DFT results

With HSE06 hybrid DFT, we obtain for the (101) BaMgPF surface (space group P4/nmm, no. 129) (7.8 Å film) a CBM depth below vacuum of 2.63 eV. With HSE06 hybrid DFT, we obtain for the (11-20) surface of Hg2Zn3SeTe4 (space group R3m) (8.7 Å film) a CBM depth below vacuum of 3.85 eV.